{"formula": "RuCu", "sg": "#166", "xc": "GGA-PBEsol", "mean density of states in a window of roughly ±0.4 eV centred on E_F [states/eV per atom]": 1.076}
{"formula": "MoCoNiSi3", "sg": "#160", "case": "(11-20) facet, 3.8 Å slab", "xc": "GGA-PBE", "mean density of states in a window of roughly ±0.2 eV centred on E_F [states/eV per atom]": 0.977}
{"formula": "TiW5", "sg": "Cmmm", "xc": "GGA-PBE", "average volume per atom [Å³/atom]": 16.1}
{"formula": "ZrNbO4", "sg": "#115", "case": "indium incorporated on the zirconium sublattice (InZr), site fraction 1/4", "xc": "GGA-PBEsol", "energy of substitution [eV]": 4.26}
{"formula": "InAlCTe", "sg": "#160", "xc": "vdW-DF2", "mean density of states in a window of roughly ±0.4 eV centred on E_F [states/eV per atom]": 0.315}
{"formula": "oP10-FeB4", "case": "(010) facet, 5.3 Å slab", "xc": "LDA", "remark": "doubtful", "mean density of states in a window of roughly ±0.2 eV centred on E_F [states/eV per atom]": 0.462}
{"formula": "SiO2", "sg": "#1", "case": "silver incorporated on the silicon sublattice (AgSi) (site 4 of 4), site fraction 1/8", "xc": "GGA-PBEsol", "remark": "doubtful: it includes the strain energy of another functional's geometry", "energy of substitution [eV]": 11.62}
{"formula": "ordered Sn0.25Ge0.25Si0.5O2", "sg": "#35", "case": "hydrogen incorporated on the oxygen sublattice (HO) (next to 1 Ge, 1 Si and 1 Sn), H doping level: 6.25%", "xc": "GGA-PBE", "remark": "doubtful", "net spin magnetic moment per cell [μB]": 0.112, "maximum spin magnetic moment on a single atom [μB]": 0.011}